DFT results

* TaIrBe2 (F-43m): HSE06 calculated E_g 1.32 eV